Computed values

PBEsol gives diffusive transport of tin along the Rh(111)/TiN(111) coincidence interface (TiN terminated by Ti) (matched at 16:13 surface cells, rotated by 13.9°, TiN strained by -0.4% and -0.4%) (remark: the same calculation in r2SCAN missed its lab check; an idealized interface; metastable, as the host can rebuild around the defect) an excess energy of the Sn_Rh–V_Rh defect complex over the most favorable Sn state there of 1.25 eV.